Simulation summary

- interstitial Pt in amorphous Ta₃₉Al₁₄N₄₇, optimized from starting points in the largest free-volume pockets, avg. over sites: PBEsol on r²SCAN geometries (remark: the same calculation in r2SCAN missed its lab check; a learned potential made the glass; other atoms move most in some hops; single hops understate the barrier to diffusion) Em of the easiest single hop 2.36 eV
- amorphous In-Ga-Zn-O (In:Ga:Zn = 1:3:2), In atom (bonded to 6 O; 3.52 Å from the defect) at interstitial H (charge +1; as a hydroxyl; nearest metals Ga at 2.5 Å, Ga at 2.5 Å, Ga at 3.3 Å, Zn at 3.4 Å and Ga at 3.5 Å): r²SCAN (remark: such values missed their lab check, which had only other elements; a learned potential made the glass) nuclear quadrupole interaction constant C_Q(¹¹⁵In) 377 MHz, asymmetry parameter η of the electric field gradient tensor 0.33
- bare a-Al₂O₃ surface, one impact of a neutral 25 eV Ar atom, perpendicular incidence, impact site 0.1 Å from the centre of the largest hollow among the top atoms, path missing O (1.6 Å below the top) by 0.60 Å and Al (1.7 Å below the top) by 1.78 Å, slab temperature 0 K, at the time of peak projectile force: r²SCAN+rVV10 on r²SCAN geometries (remark: not checked against measurements; one trajectory, not a mean; a learned potential made the glass) potential energy referenced to the undisturbed surface and a distant projectile 8.26 eV
- hexagonal Co in No. 194, carbon interstitial (Cᵢ), ferromagnetic phase, C at its ground-state site, 6 Co in its first shell: RPBE QTAIM atomic charge q(C) -0.92 e, volume of the C atom's Bader basin 7.3 Å³, C magnetic moment 0.10 μB, net magnetic moment change vs. the perfect lattice -2.2 μB
- CH₃OH(ads) → CH₃(ads) + OH(ads) on EtCp-precovered Rh(111) (1.9 (EtCp) per nm²), 1.57 nm² surface supercell: optB88-vdW//rev-vdW-DF2 (remark: the same calculation in rev-vdW-DF2 missed its lab check on clean surfaces' barriers; it binds differently on the clean surface; the clean surface's cell may differ in width) ETS(covered) − ETS(clean), both relative to the gas phase 0.28 eV
- the reactant complex of the gas-phase ligand exchange PtH3F3 + AlH3 → PtH4F2 + AlH2F, triplet: PBE0-D3(BJ)//ωB97X-D3(BJ) (remark: not checked against measurements; a species has a lower, rearranged form; strong spin-orbit coupling is left out) H − H(separated reactants) at 298 K -561.6 kJ mol⁻¹
- interstitial-type H defect near the interface of an orthorhombic Hf₀.₅Zr₀.₅O₂(100) layer on non-crystalline Al₂O₃, on the a-Al₂O₃ side, 0.1 Å from interface 1, bonds: 1 O at charge +1, 2 Al at charge -1: r²SCAN (remark: one site in one model; the H stays a proton, with its electrons on the stack's own atoms; its depth differs with its charge; the same calculation in HSE06 missed its lab check) effective correlation energy U_eff at charge state 0 -2.20 eV
- cubic Cu in No. 225, (111)[11̄0] shear loading, all other σij = 0: r²SCAN volume strain εV under 1.4% applied shear strain 0.0 %, volume strain εV under 3.5% applied shear strain 0.0 %, volume strain εV under 7% applied shear strain 0.1 %, volume strain εV under 10.5% applied shear strain 0.2 %, volume strain εV under 12.2% applied shear strain 0.3 %, volume strain εV under 14% applied shear strain 0.4 %
- Si dangling bond back-bonded to three Si atoms near the HfSiO₄/Si(001) interface, 0.6 Å into the Si from interface 1, the upper (001) face of Si against HfSiO4, total charge 0, reaction: among the atoms of Si• + HCl, a step that breaks Cl-H and forms Si-H: HISS (remark: one path at one site in one model; not checked against measurements) energy of the initial state with respect to the neutral dangling bond plus free HCl 0.66 eV
- alpha-quartz SiO₂ in No. 154, phosphorus–tin defect pair (P(Si)–Sn(Si)), charge 0, spin 1/2, about C1 symmetry, nucleus: O with 1 Si at 1.59 Å and 1 Sn at 1.97 Å, 1.97 Å from the atom with the most spin: r²SCAN on HSE06 geometries ¹⁷O CQ -5.13 MHz, site spin magnetisation (Voronoi-cell integration) 0.029 electrons
- zinc-blende SiGe in F-43m, P on Ge's site next to Sb on Si's site, an ordered alloy, charge +1, spin 1/2, about C3v symmetry, nucleus: Ge with 4 Si at 2.39 to 2.40 Å, 8.19 Å from the atom with the most spin, mean of 3 alike: PBEsol on HSE06 geometries (remark: the isotropic part lacks core polarization) ⁷³Ge isotropic HF parameter a -13.7 MHz, b(⁷³Ge) (hyperfine tensor with A∥ = a + 2b) -0.48 MHz
- monoclinic HfO2 in P21/c, No. 14, Tc atom occupying a Hf lattice site, charge +1, spin 1, about C1 symmetry, nucleus: Tc with 7 O at 1.93 to 2.15 Å, part of the defect and with the most spin: HSE (remark: transition-metal guests' couplings missed their lab check; the orbital term is left out, and may be large) ⁹⁹Tc Fermi contact coupling -334 MHz, ⁹⁹Tc dipolar hyperfine constant b (A∥ = a + 2b) 39.2 MHz